crystal, case, theory, remark, result
breaking of the Si-N bond by HF2⁻(aq) in SiN_x modeled as the cluster Si(NH2)F2-NHSiH3, "3 further explicit waters, etchant at 1 mol/L, associative path", DLPNO-CCSD(T)/CBS//B3LYP-D4 plus ωB97M-V/SMD solvation, this method missed its lab check, "ΔGRC relative to isolated reactants (T = 25 °C) 28.2 kJ mol⁻¹; free energy of TS1 (Si–F formation with H transfer) relative to the isolated reactants at 25 °C 36.3 kJ mol⁻¹; G(first intermediate, adduct) − G(separated reactants) at 25 °C -3.1 kJ mol⁻¹; G(TS2, 2 H transfers) − G(separated reactants) at 25 °C 34.2 kJ mol⁻¹; Gibbs free energy change from the separated reactants to the second intermediate, an adduct, at 25 °C -8.3 kJ mol⁻¹; Gibbs energy ΔG of the post-reactive complex relative to the reactants at infinite separation (25 °C) -94.8 kJ mol⁻¹"
an isolated pair of neutral N and Al atoms, "lowest electronic state found, relative to the separate atoms", scalar-relativistic LDA, not checked against measurements, pair potential V(r) at r = 0.3 Å 974.6 eV; pair potential V(r) at r = 0.35 Å 675.0 eV; pair potential V(r) at r = 0.4 Å 476.1 eV; pair potential V(r) at r = 0.45 Å 342.1 eV; pair potential V(r) at r = 0.5 Å 250.5 eV; pair potential V(r) at r = 0.6 Å 142.0 eV
Hf_Al at the 180° (10-10) domain wall in wurtzite AlN, "the zigzag inversion boundary IDB*, charge +1, one defect per 185 Å² of wall", r2SCAN on r2SCAN+rVV10 geometries, "not checked against measurements; uncorrected for its images' field, which can attract the wall", "binding energy of the defect to the domain wall, positive for attraction 0.019 eV; abs(ΔE) between the two domains 0.000 eV"
Y-doped tetragonal (P42/nmc) Hf0.5Zr0.5O2 with Y on 12.5% of cation sites and compensating vacancies on 3.12% of O sites, "clamped to the polar phase's (111) plane at -2% biaxial strain, in its own lowest orientation, one quasi-random Hf14Zr14Y4O62 cell", r2SCAN+rVV10, -, CN_eff(Y) 7.7; average bond length lav of Y 2.314 Å; CN_eff(Hf) 6.6; average bond length lav of Hf 2.132 Å; CN_eff(Zr) 6.9; average bond length lav of Zr 2.154 Å